L12 TaCo3 (Pm-3m), +0.75% shear strain between [001] and [110]; EAM (force field); E_strain 0.249 meV per atom; τ 0.862 GPa
rhombohedral ZnCN₂ (R-3m), +2% uniaxial strain along [1-100], other dimensions held; r2SCAN+rVV10; E_strain 1.894 meV per atom; stress along the uniaxial loading direction (positive for tension) 3.069 GPa
fergusonite GdNbO₄, -1% uniaxial strain along [010]; PET-OMat-S (machine-learned potential); E_strain 0.598 meV per atom; stress along the uniaxial loading direction (positive for tension) -1.541 GPa
orthorhombic SiSe₂, +3% biaxial strain in the (001) plane; LDA (remark: doubtful: it relaxed to a cell whose proportions differ from the given one's by over 8%); E_strain 2.472 meV per atom; avg. in-plane stress (+ = tension) 0.685 GPa
trigonal nickel ruthenium fluoride NiRuF₆ (P312), -1% uniaxial strain along [1-100]; MACE-MPA-0 (machine-learned potential); E_strain 0.316 meV per atom; stress along the uniaxial loading direction (positive for tension) -0.849 GPa
tetragonal cobalt platinum nickel silicide CoPtNi₂Si₄ (I4mm), -1.2% biaxial strain in the (001) plane; MACE-MPA-0 (machine-learned potential); E_strain 2.513 meV per atom; avg. in-plane stress (+ = tension) -2.776 GPa
W2TiS5Te (Cm), +0.5% biaxial strain in the (001) plane; rev-vdW-DF2; E_strain 0.333 meV per atom; avg. in-plane stress (+ = tension) 0.523 GPa
Mg2C3 (Pnnm), +1% biaxial strain in the (001) plane; PET-OMat-S (machine-learned potential); E_strain 1.578 meV per atom; avg. in-plane stress (+ = tension) 1.983 GPa
tetragonal magnesium carbide MgC₂ (P4₂/mnm), +1.6% biaxial strain in the (001) plane, other dimensions held; PET-OMAD-S (machine-learned potential); E_strain 4.958 meV per atom; avg. in-plane stress (+ = tension) 3.751 GPa
InBi (P4/nmm), +0.8% biaxial strain in the (110) plane; LDA; E_strain 0.846 meV per atom; avg. in-plane stress (+ = tension) 0.534 GPa
hexagonal ordered Mg₀.₅Zn₀.₅Se (P-6m2), +2% uniaxial strain along [0001]; PBEsol+D3(BJ); E_strain 1.992 meV per atom; stress along the uniaxial loading direction (positive for tension) 1.389 GPa
MgSc4Al5 (P4/mmm), +3% biaxial strain in the (001) plane, other dimensions held; PET-MAD-S 1.6 (machine-learned potential); E_strain 16.12 meV per atom; avg. in-plane stress (+ = tension) 4.113 GPa
monoclinic Cu₄ScInAl₂S₄Se₄ (C2), +1% biaxial strain in the (100) plane; CHGNet 0.3.0 (machine-learned potential); E_strain 0.660 meV per atom; avg. in-plane stress (+ = tension) 0.538 GPa
orthorhombic ordered Ga₀.₅Al₀.₅Bi (Pmm2), +3% biaxial strain in the (001) plane, other dimensions held; PET-OMat-S (machine-learned potential); E_strain 14.84 meV per atom; avg. in-plane stress (+ = tension) 2.176 GPa
monoclinic indium sulfide In₆S₇ (P2₁/m), +1.6% uniaxial strain along [010], other dimensions held; PET-MAD-S 1.6 (machine-learned potential); E_strain 1.721 meV per atom; stress along the uniaxial loading direction (positive for tension) 1.440 GPa
rhombohedral Si₇Ge₂Sn₅ (R3m), -1.6% biaxial strain in the (10-10) plane; PET-OMat-S (machine-learned potential); E_strain 5.372 meV per atom; avg. in-plane stress (+ = tension) -2.064 GPa